Simulation summary

vapor-phase ligand metathesis of ZrF4 with SiH2Cl2 giving ZrHF3 and SiHCl2F / PBE0-D3(BJ)//ωB97X-D3(BJ) (remark: not checked against measurements) / 298 K enthalpy of the transition structure for elementary step 2 of 2 on the singlet PES relative to infinitely separated reactants 66.6 kJ/mol
vapor-phase ligand metathesis of W(CH3)F5 with Al(CH3)3 giving W(CH3)2F4 and Al(CH3)2F / PBE0-D3(BJ)//ωB97X-D3(BJ) (ωB97X-V for some structures) (remark: not checked against measurements) / 298 K enthalpy of the transition structure for elementary step 2 of 2 on the singlet PES relative to infinitely separated reactants -84.4 kJ/mol
the gas-phase ligand exchange WO(CH3)2F2 + Al(CH3)3 → WO(CH3)3F + Al(CH3)2F / PBE0-D3(BJ)//ωB97X-D3(BJ) (remark: not checked against measurements) / 298 K enthalpy of the transition structure for elementary step 2 of 2 on the singlet PES relative to infinitely separated reactants -64.1 kJ/mol
vapor-phase oxidative addition (OA) step Mo(CH2CHCHCH2)2 + CH4 → MoH(CH2CHCHCH2)2(CH3) / PW6B95-D3(BJ)//ωB97X-D3(BJ) (remark: the same calculation in ωB97M-V missed its lab check on activation energies; one step's saddle wasn't found in DFT) / 298 K enthalpy of the transition structure for elementary step 2 of 2 on the singlet PES relative to infinitely separated reactants 13.3 kJ/mol
the gas-phase ligand exchange VOCl3 + Al(N(CH3)2)3 → VO(N(CH3)2)Cl2 + Al(N(CH3)2)2Cl / ωB97M-V//ωB97X-D3(BJ) (remark: not checked against measurements; one step's saddle wasn't found in DFT) / 298 K enthalpy of the transition structure for elementary step 1 of 2 on the singlet PES relative to infinitely separated reactants -44.9 kJ/mol
gas-phase reaction Ti(N(CH3)2)4 + Si(NH2)4 → Ti(N(CH3)2)3(NH2) + Si(NH2)3(N(CH3)2), second reactant: a molecular model of an amino group; surface modeled: silicon nitride / PBE0-D3(BJ)//ωB97X-D3(BJ) (remark: not checked against measurements; DFT didn't confirm the whole path; a lower saddle may exist) / 298 K enthalpy of the transition structure for elementary step 2 of 2 on the singlet PES relative to infinitely separated reactants 40.2 kJ/mol
gas-phase protolysis NbH3Cp2 + HI → NbH3CpI + CpH / r²SCAN-D4//ωB97X-D3(BJ) (remark: the same calculation in ωB97M-V missed its lab check on activation energies; one step's saddle wasn't found in DFT) / 298 K enthalpy of the transition structure for elementary step 2 of 2 on the singlet PES relative to infinitely separated reactants 124.5 kJ/mol
gas-phase ligand exchange Ru(Me-amd)2(CO)2 + BCl3 → Ru(Me-amd)Cl(CO)2 + BCl2N(C(CH3)(NCH3))(CH3), Me-amd: N,N'-dimethylacetamidinate / PBE0-D3(BJ)//ωB97X-D3(BJ) (remark: not checked against measurements) / 298 K enthalpy of the transition structure for elementary step 2 of 2 on the singlet PES relative to infinitely separated reactants -25.3 kJ/mol
the gas-phase ligand exchange Si(CH3)3(N(CH3)2) + SiCl(CH3)3 → SiCl(CH3)2(N(CH3)2) + Si(CH3)4 / PW6B95-D3(BJ)//ωB97X-D3(BJ) (remark: not checked against measurements) / 298 K enthalpy of the transition structure for elementary step 1 of 2 on the singlet PES relative to infinitely separated reactants 211.2 kJ/mol
vapor-phase ligand metathesis of Ni(CH3)Cl with Al(CH3)3 giving Ni(CH3)2 and Al(CH3)2Cl / PBE0-D3(BJ)//ωB97X-D3(BJ) (remark: not checked against measurements) / H(TS) − H(separated reactants) at 298 K for triplet step 2 of 2 -36.5 kJ/mol
gas-phase conversion of RhF6 to Rh(HCOO)F5 via protonolysis by HCOOH with release of HF / ωB97M-V//ωB97X-D3(BJ) (remark: this method missed its lab check on activation energies) / transition-state enthalpy at 298 K relative to the separated reactants, quartet path, step 2 of 3 37.6 kJ/mol
gas-phase conversion of W(NH2)3Cl3 to W(NH2)4Cl2 via protonolysis by NH3 with release of HCl / PBE0-D3(BJ)//ωB97X-D3(BJ) (remark: the same calculation in ωB97M-V missed its lab check on activation energies) / 298 K enthalpy of the transition structure for elementary step 2 of 2 on the singlet PES relative to infinitely separated reactants 29.1 kJ/mol
gas-phase protolysis Ru(CH3)Cp(CO)2 + HCOOH → Ru(HCOO)Cp(CO)2 + CH4 / PBE0-D3(BJ)//ωB97X-D3(BJ) (remark: the same calculation in ωB97M-V missed its lab check on activation energies; one step's saddle wasn't found in DFT) / 298 K enthalpy of the transition structure for elementary step 1 of 2 on the singlet PES relative to infinitely separated reactants 104.8 kJ/mol
Ir(acac)(cod) + SiH2Cl2 → Ir(SiHCl2)(cod) + Hacac (gas phase), Hacac: acetylacetone (enol), acac: acetylacetonate, cod: 1,5-cyclooctadiene / PBE0-D3(BJ)//ωB97X-D3(BJ) (remark: not checked against measurements) / 298 K enthalpy of the transition structure for elementary step 1 of 2 on the singlet PES relative to infinitely separated reactants -0.1 kJ/mol
gas-phase insertion pathway from AlF3 + GeH2 to Al(GeH2F)F2 / ωB97M-V//ωB97X-D3(BJ) (remark: this method missed its lab check on activation energies) / 298 K enthalpy of the transition structure for elementary step 2 of 2 on the singlet PES relative to infinitely separated reactants -47.4 kJ/mol
the gas-phase ligand exchange RhCl3 + Al(N(CH3)2)3 → Rh(N(CH3)2)Cl2 + Al(N(CH3)2)2Cl / r²SCAN-D4//ωB97X-D3(BJ) (remark: not checked against measurements; a ground state's spin is unsure; spin-contaminated) / 298 K enthalpy of the transition structure for elementary step 2 of 2 on the singlet PES relative to infinitely separated reactants -168.8 kJ/mol